DFT results

With PET-OMat-S (machine-learned potential), we obtain for CsZr2P2 in I4/mmm an enthalpy of formation of -0.83 eV per atom.

Calculations on tetragonal Mo1 O6 W1 in P4mm with rSCAN (remark: doubtful: it includes the strain energy of another functional's geometry) yield an enthalpy of formation of -2.19 eV per atom.